Computed values

formula & case & method & remark & result \\
\hline
pristine Rh(111) & C atom (in C2H6In; bonded to 3 H and In; one of 2 alike) of the adsorbed product of the step InMe3 → InMe2* + Me*, coverage 1.01 per nm² & RPBE ΔSCF on r²SCAN+rVV10 geometries & not checked against measurements; the product may have lower forms & core-level C 1s binding-energy shift (relative to C bonded to 3 H and In in gaseous InMe3, after adding the adsorbate-free surface's work function) -1.47 eV \\
OH-terminated α-cristobalite SiO$_2$(101) bearing 4.9 single Si–OH groups per square nanometer & C atom (in a molecule with no bond to the surface; bonded to O and 2 C; one of 2 alike) of intact adsorbed acetylacetone (enol), coverage 0.61 per nm² & PBEsol ΔSCF on r²SCAN+rVV10 geometries & not checked against measurements & core-level C 1s binding-energy shift (relative to C bonded to O and 2 C in gaseous Hacac, 1.25, 1.43 and 1.50 Å from its heavy neighbours) 0.27 eV \\
bare, unpassivated (001) surface of the monoclinic polymorph of HfO$_2$ & C atom (bonded to H and 2 C) of intact adsorbed acetylacetone (enol), coverage 0.95 per nm² & HSE06 ΔSCF on r²SCAN+rVV10 geometries & not checked against measurements; the surface is metastable, as it has a lower form; at best metastable, as a reacted form is lower; a bond of the surface opens & core-level C 1s binding-energy shift (relative to C bonded to H and 2 C in gaseous Hacac) -0.71 eV \\
bare Cu(111) & C atom (bonded to 2 H and 2 C; one of 2 alike) of intact adsorbed BuOH, coverage 1.14 per nm² & PBEsol ΔSCF on r²SCAN+rVV10 geometries & not checked against measurements; the hole is probably overscreened in this small cell & core-level C 1s binding-energy shift (relative to C bonded to 2 H and 2 C in gaseous BuOH, 1.52 and 1.52 Å from its heavy neighbours, after adding the adsorbate-free surface's work function) -0.79 eV \\
amorphous Si3N4 with 4.3 NH2 and 4.3 NH per nm² & C atom (in C2H6In; bonded to 3 H and In; one of 2 alike) of reacted InMe3 (split into C2H6In (on N) and CH3 (on Si)), coverage 0.86 per nm² & PBEsol ΔSCF on r²SCAN+rVV10 geometries & not checked against measurements; one small patch, and a learned potential made the glass; the surface is metastable, as it has a lower form; other products may be lower & core-level C 1s binding-energy shift (relative to C bonded to 3 H and In in gaseous InMe3) -1.39 eV \\
bare RuAl(110) & C atom (bonded to 2 H, C and S) of intact adsorbed BuSH, coverage 1.00 per nm² & RPBE ΔSCF on r²SCAN+rVV10 geometries & not checked against measurements; at best metastable, as a reacted form is lower & core-level C 1s binding-energy shift (relative to C bonded to 2 H, C and S in gaseous BuSH, after adding the adsorbate-free surface's work function) -1.66 eV \\
SiO$_2$ layer on the 4H-SiC(11$\bar{2}$0) surface & C atom (bonded to 4 Si at 1.86 to 1.88 Å; 3.1 Å from the defect's centre; 5.3 Å into the 4H-SiC from the interface) at a C vacancy (charge 0; 3.8 Å into the 4H-SiC from the interface) in a stack & PBEsol ΔSCF on HSE06 geometries & atoms' shifts narrowly missed their lab check; one small model of the interface & core-level C 1s binding-energy shift (relative to the mean line inside the 4H-SiC without the defect) -0.12 eV; initial-state part of the C 1s shift (relative to the mean line inside the 4H-SiC without the defect) -0.07 eV; final-state (screening) part of the C 1s shift (relative to the mean line inside the 4H-SiC without the defect) -0.05 eV \\
cubic diamond (C) & substitutional selenium dopant (Se$_\text{C}$), charge 0, atom: C with 3 C at 1.47 to 1.55 Å and 1 Se at 1.83 Å, 1.8 Å from the defect & r²SCAN ΔSCF & such values missed their lab check & core-level C 1s binding-energy shift (relative to the perfect crystal) -1.65 eV; initial-state part of the C 1s shift (relative to the perfect crystal) -0.60 eV; final-state (screening) part of the C 1s shift (relative to the perfect crystal) -1.05 eV \\